Computed values

compound, space group, system, method, remark, result, experiment
IrPt3Si2, I-42d, -, DFT-r2SCAN, -, bulk modulus B0 246 GPa, -
W2TeSe2S, P3m1, (01-13) surface, r²SCAN+rVV10, may be polar, γ_surf 1.04 J m⁻², -
Ti3Co4Sb3, No. 44, -, DFT-r2SCAN, -, bulk modulus B0 156 GPa, -
Cu2ZnSnTeSe3, No. 8, -, r²SCAN+rVV10, -, mass per unit volume 5.83 g/cm^3; energy above the convex hull of competing phases 30 meV per atom; cohesion energy 3.40 eV/atom, -
Ba2NiIrO6, No. 187, -, r²SCAN+U, -, shear modulus μ 45 GPa; E 115 GPa, -
Ru3Al2Te, No. 129, -, DFT-r2SCAN, -, mean atomic volume 17.6 Å^3/atom, -
Ca4Ni4MoO3(PO4)(P2O7)3, No. 1, -, r²SCAN+U, -, net magnetization 0.02 Bohr magnetons per atom, -
Mg3HfTi5O3N6, No. 12, -, DFT-r2SCAN, -, net magnetization 0.00 Bohr magnetons per atom, -
ReAlSi, No. 141, -, DFT-r2SCAN, -, mass per unit volume 9.93 g/cm^3; cohesion energy 5.74 eV/atom, -
2H-LiNbSe2, -, -, r²SCAN+rVV10, -, mean atomic volume 18.0 Å^3/atom, -
Y3PON4(101) slab, No. 140, -, DFT-r2SCAN, -, γ_surf 1.52 J m⁻², -
tetragonal triiron boride, No. 82, point defect H_{i}, DFT-r2SCAN, -, change in the cell's net magnetic moment due to a single hydrogen interstitial 0.19 Bohr magnetons; drop in the cell's total magnetization with one H atom added -0.19 Bohr magnetons, -
CoPt, No. 129, -, DFT-r2SCAN, -, net magnetization 1.15 Bohr magnetons per atom, "CoPt (CuAu type, P4/mmm): saturation moment per atom 1 μB (0 K, ordered state)"
Cs2Lu4MgTe8, Pmma, -, r²SCAN+rVV10, -, net magnetization 0.00 Bohr magnetons per atom, -
Ba12Zr9Mo2O36, No. 65, -, DFT-HSE06, -, theoretical E_gap 3.38 eV, -
BaCaHfO4, No. 63, -, DFT-HSE06, -, theoretical E_gap 5.22 eV, -
Sc6WN8, Fm-3m, (210) surface, DFT (LDA), -, γ_surf 2.06 J m⁻², -
lambda-tantalum(V) oxide, No. 55, -, DFT-HSE06, -, theoretical E_gap 3.75 eV, Ta2O5 (phase not stated): band gap 3.9 eV
manganese molybdate (MnMoO4), No. 63, -, r²SCAN+U, -, shear modulus μ 33 GPa; E 82 GPa, -
SnIr2O6, No. 51, -, DFT-r2SCAN, -, shear modulus μ 101 GPa; E 268 GPa, -
Ba6CdNi2W3O18, P-3m1, -, DFT-r2SCAN, -, mean atomic volume 13.6 Å^3/atom, -
Nd8V7SiO32, No. 25, -, DFT-r2SCAN, -, mass per unit volume 4.91 g/cm^3; energy above the convex hull of competing phases 28 meV per atom, -
MgSi2O5, Cmme, (001) surface, DFT-r2SCAN, may be polar, γ_surf 2.95 J m⁻², -
Ba5Sr2Cu2Bi, No. 36, -, r²SCAN+rVV10, -, mass per unit volume 4.62 g/cm^3; energy above the convex hull of competing phases 80 meV per atom; cohesion energy 2.84 eV/atom; density of states at the Fermi level 0.55 per eV per atom, -